Computed values

InAl5As6 in P31m, no. 157
functional: DFT (PBEsol)
bulk modulus: 69 GPa

AlGa2Ta in I4/mmm, no. 139
functional: PET-OMAD-S (machine-learned potential)
bulk modulus: 132 GPa

Ag2MgSiTe4 in I-42m, no. 121
functional: DFT (r2SCAN)
bulk modulus: 44 GPa

TaMoSi in Ima2
functional: DFT (PBEsol)
bulk modulus: 240 GPa

Ti8Cd3Cu in C2/m
functional: PET-MAD-S 1.6 (machine-learned potential)
bulk modulus: 101 GPa

RhFeSrP2 in I-4m2, no. 119
functional: DFT (PBEsol)
bulk modulus: 97 GPa

U4N4ICl3 in I4mm, no. 107
functional: SevenNet-l3i5 (machine-learned potential)
bulk modulus: 20 GPa

GaZn8Au6 in R-3, no. 148
functional: DFT (PBEsol)
bulk modulus: 115 GPa

Ga5InMg6 in C2/m, no. 12
functional: DFT (PBEsol)
bulk modulus: 50 GPa

Ga2MgSe2Te2 in P1, no. 1
functional: DFT (PBEsol)
bulk modulus: 31 GPa

Zn2Ni2Ge in P-3m1, no. 164
functional: DFT (PBEsol)
bulk modulus: 141 GPa

Ti5TaRu6 in Immm
functional: PET-OMat-S (machine-learned potential)
bulk modulus: 212 GPa

Mg3HfNi4 in P4/mmm
functional: DFT (PBEsol)
bulk modulus: 104 GPa

MnZr5Sb2 in I4/mcm, no. 140
functional: DFT (PBEsol)
bulk modulus: 116 GPa

AuAg3Sb4Te4 in Cm, no. 8
functional: DFT (PBEsol)
bulk modulus: 41 GPa

Ga2AlSi3P3 in Cm, no. 8
functional: PET-OMat-S (machine-learned potential)
bulk modulus: 80 GPa